First-principles data

1. AuPS4 (space group P-1), interstitial Li, in the growth that favours it most: r²SCAN+rVV10 with HSE06 band edges (remark: further charges may be stable) defect formation energy at mid-gap 0.67 eV
2. sarcopside-type Ni3P2O8(100) slab, O termination above NiPO2, from the bulk band edges: HSE06 CBM depth below vacuum 3.84 eV
3. Tb2FeGa8 (space group P4/mmm), (101) surface, ending in half a plane of Ga over Ga and Tb: r2SCAN electron work function 3.79 eV
4. monoclinic ZrHfO4 (space group Pc, monoclinic), Mg atom occupying a Hf lattice site next to a Ga atom occupying a Hf lattice site (MgHf–GaHf), alloy in an ordered configuration: HSE06 (remark: the host may rearrange around Ga_Hf–Mg_Hf(-1)) metastable (1-/2-) level relative to the valence band maximum 1.79 eV, metastable (1-/2-) level's depth below the conduction band minimum 3.79 eV